Calculated properties

Formula; Symmetry; Method; Result
TaPt8Ga2; C2/m; DFT (r2SCAN); "absolute value of the nuclear quadrupole coupling constant of gallium 20.7 MHz; highest Ga NQR frequency 11.0 MHz"
Pd3BiSb2; Cmcm; DFT (r2SCAN); "absolute value of the nuclear quadrupole coupling constant of antimony 45.4 MHz; highest Sb NQR frequency 13.3 MHz"
ZrRuC; P-62m; DFT (r2SCAN); "absolute value of the nuclear quadrupole coupling constant of ruthenium 17.6 MHz; highest Ru NQR frequency 4.99 MHz"
C6H24I2N4O2; P2_1/c; r2SCAN+rVV10; "absolute value of the nuclear quadrupole coupling constant of iodine 155 MHz; highest I NQR frequency 44.0 MHz"
SrCaCu2Ge2; P-3m1; DFT (r2SCAN); "absolute value of the nuclear quadrupole coupling constant of calcium 0.802 MHz; highest Ca NQR frequency 0.172 MHz; main component Vzz of the EFG tensor at Cu 3.57 ×10²¹ V/m²; EFG asymmetry (Cu) 0.00; absolute value of the nuclear quadrupole coupling constant of copper 19.0 MHz; highest Cu NQR frequency 9.50 MHz"
Sr2Pd4GaSi3; P-4m2; DFT (r2SCAN); "absolute value of the nuclear quadrupole coupling constant of gallium 10.9 MHz; highest Ga NQR frequency 5.46 MHz"
ordered Hf0.5Zr0.5Cu3; R-3; DFT (r2SCAN); "absolute value of the nuclear quadrupole coupling constant of zirconium 27.1 MHz; highest Zr NQR frequency 8.14 MHz; main component Vzz of the EFG tensor at Cu -4.07 ×10²¹ V/m²; EFG asymmetry (Cu) 0.35; absolute value of the nuclear quadrupole coupling constant of copper 21.6 MHz; highest Cu NQR frequency 11.0 MHz"
Sc4SiC2S; P-6m2; DFT (r2SCAN); "absolute value of the nuclear quadrupole coupling constant of sulfur 4.39 MHz; highest S NQR frequency 2.20 MHz"
MgHfB4; Immm; DFT (r2SCAN); "absolute value of the nuclear quadrupole coupling constant of hafnium 818 MHz; highest Hf NQR frequency 159 MHz; main component Vzz of the EFG tensor at B 0.87 ×10²¹ V/m²; EFG asymmetry (B) 0.01; absolute value of the nuclear quadrupole coupling constant of boron 0.855 MHz; highest B NQR frequency 0.427 MHz"
CuMn2(PO4)2; P-1; r2SCAN+U; "absolute value of the nuclear quadrupole coupling constant of manganese 27.6 MHz; highest Mn NQR frequency 7.97 MHz; main component Vzz of the EFG tensor at P -1.87 ×10²¹ V/m²; EFG asymmetry (P) 0.48"
Y10Mg3Ni; P6_3/mmc; DFT (r2SCAN); "absolute value of the nuclear quadrupole coupling constant of nickel 32.4 MHz; highest Ni NQR frequency 16.2 MHz"
Na3Sc2AlSe6; C2/m; DFT (r2SCAN); "absolute value of the nuclear quadrupole coupling constant of aluminum 0.914 MHz; highest Al NQR frequency 0.271 MHz"